Simulation summary

* monoclinic ordered MgSn₀.₅Ge₀.₅N₂ [Pc], +1% uniaxial deformation along [001]: PET-MAD-S 1.6 (machine-learned potential) energy relative to the unstrained cell 0.720 meV/atom, uniaxial stress, positive in tension 1.867 GPa
* rhombohedral HfSi₂N₄ [R3m], -3% biaxial strain parallel to (112̄0), zero out-of-plane strain: GGA-PBEsol (remark: doubtful) energy relative to the unstrained cell 28.23 meV/atom